| Compound | Space group | Case | Method | Remark | Au 4f core-level binding energy shift relative to substitutional Au on the Zr site in charge state -3 [eV] | Final-state screening term in ΔEB(Au 4f) relative to Au_Zr(q = -3) [eV] |
|---|---|---|---|---|---|---|
| monoclinic ZrO2 | P2_1/c, no. 14 | Au(Zr) defect, charge +1, atom: Au with 6 O at 1.97 to 2.10 Å, part of the defect | r2SCAN ΔSCF | such values missed their lab check, which had only other elements; the frozen core may make Au's shifts too large; less sure, as charge may have moved towards the hole | 4.72 | -1.16 |